Calculations on polar orthorhombic (Pca21) HfO2 with Ba on 3.12% of the cation sites and compensating vacancies on 1.56% of the O sites (clamped to the polar phase's (001) plane at -3% biaxial strain, in its own lowest orientation, one quasi-random Hf31BaO63 cell) with r2SCAN+rVV10 yield a Ba effective coordination number of 6.8, an average bond distance of Ba to its bonded neighbors of 2.589 Å, a Hf effective coordination number of 6.6, an average bond distance of Hf to its bonded neighbors of 2.121 Å, an O effective coordination number of 3.3 and an average bond distance of O to its bonded neighbors of 2.120 Å.